{"compound": "tetragonal HfTaC2 (hafnium tantalum carbide)", "space_group": "P4/mmm", "system": "(110)-oriented surface, d_slab = 4.5 Å", "method": "PBEsol", "surface energy [J/m^2]": 2.03}
{"compound": "IrIn2", "space_group": "Fddd", "system": "(010) surface, 10.0 Å film", "method": "MACE-MPA-0 (machine-learned potential)", "surface energy [J/m^2]": 0.85}